First-principles data

Formula  Symmetry  System  Functional  Remark  Result
Ti(NH3)Br4(a) → Ti(NH2)Br4(a) + H(a) on TiN(100)-N/Ti  -  -  rev-vdW-DF2  this method puts whole depositions too far uphill  surface reaction energy ΔE, each adsorbate in its own cell 0.85 eV
unsupported 8-cation-layer HfO2 (112) slab cleaved from the tetragonal P42/nmc phase  -  indexing cell 3.6 Å × 3.6 Å × 5.2 Å, H2O uptake of 2 per 36 Å² per side  PBEsol on r2SCAN+rVV10 geometries  not checked against measurements; it may have no barrier to the lower form; sensitive to the arrangement of H; only metastable  absolute difference in E_vac between the top and bottom surfaces 0.00 eV
InGaZnO4  P2/m  Mg on Zn's site next to a vacancy of Ga, Ga and Zn ordered in rows, charge -3, atom: Mg with 5 O at 1.96 to 2.06 Å, part of the defect  HSE06 ΔSCF on r2SCAN geometries  such values missed their lab check, which had only other elements; the frozen core may make Mg's shifts 10 to 20% too large  Mg 2p XPS chemical shift vs. Mg on the Zn site (q = 0) -1.43 eV
OSG (SiCOH) with one methyl group per Si atom (modeled as Si22C22O33H66)  -  one HF molecule, min.-energy site, 1 cell, d(center–nearest atom) = 2.61 Å in pristine glass, min. contact d(H···O) = 1.70 Å  r2SCAN+rVV10  not checked against measurements; the glass is a bond-switching model  binding energy of the dissolved species in the host (free gas as zero, negative if bound) -0.58 eV; solution-energy zero-point correction ΔE_ZPE 0.07 eV
elemental silicon  -  Sn at a substitutional site neighboring Ga at a substitutional site, charge 0, spin 1/2, about C3v symmetry, nucleus: Si with 3 Si at 2.34 to 2.35 Å and 1 Sn at 2.53 Å, 2.53 Å from the atom with the most spin, mean of 3 alike  r2SCAN on HSE06 geometries  probably depends on the cell's size  Voronoi spin population of the atom 0.022 electrons
monoclinic ZrO2 with a (111) twin boundary  -  -  DFT-HSE06  not checked against measurements  ideal work of separation 1.49 J/m²
amorphous phase of In-Ga-Zn-O with 1:4:1 cation stoichiometry  -  Ga atom (neighbours O at 1.85, 1.85, 1.89 and 1.89 Å; nearest metal Ga at 2.98 Å; 2.15 Å from the defect) at an O vacancy (charge +2; the missing O was bonded to 1 In and 2 Ga; nearest metals Ga at 1.7 Å, Ga at 2.1 Å, In at 2.8 Å, Zn at 3.0 Å and Ga at 3.4 Å)  DFT-r2SCAN  not checked against measurements; a learned potential made the glass; without the cell's charged background, about 0.2 eV higher per unit of positive charge; with the core hole its sign may differ  initial-state contribution to the Ga 1s binding energy shift from the average over Ga atoms in the defect-free film 0.69 eV; initial-state Ga 1s core-level binding energy shift relative to the same atom in the defect-free structure 0.54 eV
clean Ir(111)  -  reaction ZnEt2 → ZnEt* + Et* (dissociative adsorption), 1.02 nm² surface cell  r2SCAN+rVV10  not checked against measurements  reaction energy from separated reactants to product -2.82 eV; E_rxn at the most stable site found (product vs. separated reactants) -2.88 eV
H-terminated Si0.75Ge0.25(001)-(2×1) at the in-plane lattice parameter of Si (−1.0% strain)  -  reaction PH3(g) + H* → PH2* + H2(g) (exchange with a surface group; the two bonds swap partners) at a surface Si atom, 2.36 nm² surface cell  transition-state theory on r2SCAN+rVV10  not checked against measurements; one random arrangement of the alloy  log10 of the rate in s⁻¹ per unoccupied site for gas-phase reactant at 1 Torr crossing the barrier at 400 °C -11.2; log10 of the rate in s⁻¹ per unoccupied site for gas-phase reactant at 1 Torr crossing the barrier at 600 °C -7.9; log10 of the rate in s⁻¹ per unoccupied site for gas-phase reactant at 1 Torr crossing the barrier at 800 °C -5.8; log10 of the rate in s⁻¹ per unoccupied site for gas-phase reactant at 1 Torr crossing the barrier at 1000 °C -4.3
β-gallium sesquioxide  -  Cr dopant on a Ga site, charge 0, spin 3/2, on the Ga site with 6 O at a mean 2.00 Å, about Cs symmetry, nucleus: Ga with 4 O at 1.83 to 1.87 Å, 3.34 Å from the atom with the most spin, mean of 2 alike  DD-PBE0 on HSE06 geometries  the isotropic part lacks core polarization  isotropic hyperfine parameter a(⁶⁹Ga) 7.43 MHz; ⁶⁹Ga anisotropic hyperfine parameter b (A∥ = a + 2b) 0.79 MHz
amorphous In-Ga-Zn oxide (In:Ga:Zn = 1:3:2)  -  Ga atom (neighbours O at 1.80, 1.83, 1.87 and 1.91 Å; nearest metal Zn at 3.05 Å; 4.17 Å from the defect) at an O vacancy (charge +1; the missing O was bonded to 1 In, 1 Ga and 1 Zn; nearest metals Ga at 1.7 Å, Zn at 2.0 Å, In at 2.5 Å, Ga at 3.1 Å and In at 3.5 Å)  LAK on r2SCAN geometries  a learned potential made the glass; this form is never the stable one in HSE06  local s spin magnetization inside the PAW sphere 0.003 electrons; p-orbital spin population in the atom's PAW sphere 0.005 electrons; l = 2 spin population in the atom's PAW augmentation sphere 0.002 electrons
the reaction MoOCl4* + AlH3* → AlH3Cl* + MoOCl3* on Mo(110)  -  -  harmonic transition-state theory on RPBE//rev-vdW-DF2  a bond is so stretched that an adsorbate may be little more than its pieces; the barrier may be far too high, as the path may not begin at the reactant's lowest pose; only an estimate, as no saddle converged  lg(k_rev/s⁻¹) at 300 °C, site-normalised, unit coverages -0.9
a-InZnO (In:Zn = 2:1)  -  In atom (with a share of the trapped electrons; neighbours O at 2.19, 2.20, 2.30, 2.32 and 2.32 Å; nearest metal In at 3.04 Å; 2.42 Å from the defect) at interstitial H (charge -1; as a hydroxyl; nearest metals In at 2.3 Å, Zn at 2.3 Å, In at 2.4 Å, In at 2.5 Å and In at 2.9 Å)  LAK on r2SCAN geometries  such values missed their lab check, which had only other elements; a learned potential made the glass; it may ionize in a larger cell; metals trap two of the electrons, and in HSE06 such forms are almost never as stable as charge +1; includes a lasting rearrangement of the glass; the sign means little, as η is near 1  C_Q (e²qQ/h) of ¹¹⁵In 152 MHz; quadrupolar asymmetry 0.94
α-cristobalite SiO2(101) surface with 4.9 single silanols/nm²  -  etch step (*CH2)(*O)2SiF + HCl(g) → (*CH2)(*O)SiClF + *OH (HCl breaking the Si-O back bond; CH2 in place of one of the site's O neighbours), 1.63 nm² surface cell  HSE06-D3(BJ)//r2SCAN+rVV10 with a ωB97M-V cluster correction  not checked against measurements  adsorption energy ΔE_ads of the unreacted species (more negative = more strongly bound) -0.37 eV; product energy relative to the separated reactants 0.79 eV
single Ag atom on freestanding InSe monolayer with one Se vacancy in the top Se layer  -  where the adatom comes to rest after approaching the upper face  r2SCAN+rVV10  -  net Bader charge of Ag -0.20 e; Hirshfeld atomic spin moment, Ag 0.18 Bohr magnetons; N↑ − N↓ 1 Bohr magnetons; r_min(Ag–In) 2.69 Å
polar orthorhombic (Pca21) ZrO2 with Al on 6.25% of the cation sites and compensating vacancies on 1.56% of the O sites  -  (111) film at +1% biaxial strain, one quasi-random Zr30Al2O63 cell, uniform polarization reversal with oxygen crossing the cation planes, through Pbcm  DFT-r2SCAN  not checked against measurements  ferroelectric switching barrier 154.3 meV per formula unit; energy of the polarization-reversed state with respect to the starting state, for a fixed dopant arrangement 16.9 meV per formula unit; Ps = ΔP/2 along the c axis 76.8 μC/cm²
dissociation of adsorbed SiIOC(CH3)(CHC(CH3)(O)) into adsorbed acetylacetonate (acac) and adsorbed SiI on the Co/Si-terminated (100) surface of CoSi  -  acac: acetylacetonate  harmonic transition-state theory on RPBE//rev-vdW-DF2  close to its periodic image, so may depend on the cell's size; the saddle has no imaginary mode on a rigid slab; the barrier may be too low, as DFT didn't follow the whole path  log10 k_fwd (s⁻¹) at 200 °C 4.9; log10 k_fwd (s⁻¹) at 300 °C 6.4; log10 k_fwd (s⁻¹) at 400 °C 7.4
the reaction SiCl3F* → SiCl3* + F* on Ni/Si-terminated NiSi(111)  -  -  optB88-vdW//rev-vdW-DF2  the same calculation in rev-vdW-DF2 missed its lab check; the path may rise further; only an estimate, as no saddle converged  reaction barrier measured from the adsorbed reactant 1.07 eV; transition-state energy referenced to the vapor-phase reactant 0.57 eV
(10-14) NiCl2 with one additional NiCl2 unit  -  reaction Ni* + CO(g) → Ni(CO)* at the added Ni atom (originally bonded to 4 Cl), 1.44 nm² surface cell  HSE06-D3(BJ)//r2SCAN+rVV10  not checked against measurements; another spin state is close in energy  reaction energy of the ligand's uptake -0.83 eV
Cu(111) surface carrying 18.2 adsorbed oxygen atoms per nm², with no termination before adsorption  -  reaction H2O(g) → O(surface) + H2(g), 0.66 nm² surface cell  r2SCAN+rVV10  this method missed its lab check; a rebuilt layer, which a real surface needn't reach; r2SCAN+rVV10's magnetism here may be an artefact  average ΔE of reaction over the coverage range from zero to the present coverage 0.94 eV
a-InGaO (In:Ga = 1:1)  -  In atom (bonded to 5 O; to 6 O without the defect; 2.39 Å from the defect) at an O vacancy (charge +2; the missing O was bonded to 2 In and 1 Ga; nearest metals In at 2.2 Å, In at 2.4 Å, Ga at 2.8 Å, Ga at 3.1 Å and Ga at 3.4 Å)  LAK on r2SCAN geometries  such values missed their lab check, which had only other elements; a learned potential made the glass; includes a lasting rearrangement of the glass  C_Q (e²qQ/h) of ¹¹⁵In -426 MHz
surface reaction CH3OH_ads → CH2OH_ads + H_ads on Rh(111) with 3.0 × 10¹⁴ cm⁻² of preadsorbed CH2CHCH2  -  surface cell area 1.01 nm²  RPBE//rev-vdW-DF2  not checked against measurements  surface reaction energy ΔE, each adsorbate in its own cell 0.46 eV
unpassivated clean In0.25Ga0.75N(10-10) surface  -  reaction NH3(g) → NH2* + H* (dissociative adsorption; NH2 goes to the Ga atom and H to the N atom) at two bonded surface atoms (bare Ga and bare N), 1.39 nm² surface cell  transition-state theory on RPBE//r2SCAN+rVV10  r2SCAN+rVV10 missed its lab check on barriers; one random arrangement of the alloy  log10 of the rate coefficient in s⁻¹ for crossing the barrier out of the adsorbed state at 700 °C 9.7; log10 of the rate coefficient in s⁻¹ for crossing the barrier out of the adsorbed state at 900 °C 10.3; log10 of the rate coefficient in s⁻¹ for crossing the barrier out of the adsorbed state at 1100 °C 10.7
bare RuAl (110) substrate  -  N atom (in C4H11NSi; bonded to 2 C and Si, and to Al of the surface) of reacted SiH3(NEt2) (split into C4H11NSi (on Al and Ru) and 2 × H (on Ru)), surface concentration Γ = 1.00 nm⁻²  r2SCAN ΔSCF on r2SCAN+rVV10 geometries  its lab check passed, but had no case like this; other products may be lower  N 1s core-level binding energy (CLBE, Fermi-level reference, aligned to one measured peak) 398.37 eV
V_O + H near the interface of a-HfO2 on a-InGaZn4O7  -  0.9 Å into the a-InGaZn4O7 from interface 2  DFT-HSE06  one site in one model; the passivant doesn't stay bonded at the defect; this method missed its lab check  isotropic In-115 hyperfine coupling constant of the atom with the largest spin density, charge state +2 4550.5 MHz
dissociative (e,2e) ionization of gas-phase SnCl(NH2)3 to NH2⁺ and neutral SnCl(NH2)2  -  -  PBE0-D3(BJ)//ωB97X-D3(BJ)  not checked against measurements  reaction threshold energy from thermochemistry at 0 K 14.03 eV
amorphous In-Ga-Zn oxide (In:Ga:Zn = 2:1:1)  -  13 O atoms (those within 4 Å of the defect) at interstitial H (charge -1; as H on metal; nearest metals In at 1.8 Å, Ga at 2.6 Å, Zn at 2.7 Å, Zn at 2.7 Å and In at 2.7 Å)  DFT-r2SCAN  not checked against measurements; a learned potential made the glass; usually not the lowest form at this charge; includes a lasting rearrangement of the glass; without the cell's charged background, about 0.2 eV higher per unit of positive charge  initial-state contribution to the mean oxygen 1s binding-energy shift from the same atoms in the absence of the defect -0.18 eV
transition state in the aqueous cleavage of the In-N bond of In(OH)F(H2O)-NHIn(OH)2(H2O) (a cluster model of InN) by water  -  3 further explicit waters, in pure water, hydrolysis; at this point: In-N breaks  B3LYP-D4/C-PCM  -  length of the In–N bond to the leaving group 3.283 Å; imaginary frequency magnitude 100 cm^-1
B in place of one Al atom 5.3 Å below the Al-terminated Al3Ta(110) surface  -  -  rev-vdW-DF2  this method missed its lab check on pure metals  substitutional impurity formation energy (μ_B set by gaseous BH3 minus 3/2 H2, μ_Al by bulk solid Al) 1.10 eV
α-Al2O3  R-3c  N on O's site  DFT-HSE06  this charge state isn't settled  d_min(N–O), q = +5 1.25 Å; N dopant offset from the lattice site at q = +5 1.52 Å; d_min(N–O), q = +4 1.35 Å; N dopant offset from the lattice site at q = +4 1.51 Å; d_min(N–Al), q = 0 1.90 Å; N dopant offset from the lattice site at q = 0 0.04 Å
amorphous In-Zn oxide (In:Zn = 1:2)  -  O atom (bonded to 3 In and 1 Zn; to 2 In and 2 Zn without the defect; 3.84 Å from the defect) at interstitial H (charge +1; as a hydroxyl; nearest metals Zn at 2.5 Å, Zn at 2.5 Å, In at 2.7 Å, In at 2.9 Å and Zn at 3.1 Å)  LAK on r2SCAN geometries  such values missed their lab check; a learned potential made the glass; includes a lasting rearrangement of the glass  ¹⁷O C_Q 2.78 MHz
gas-phase electron–GeOBr collision process yielding the GeBr⁺ fragment ion, a neutral O atom and 2 free electrons  -  -  ωB97M-V//ωB97X-D3(BJ)  not checked against measurements  reaction threshold energy from thermochemistry at 0 K 11.23 eV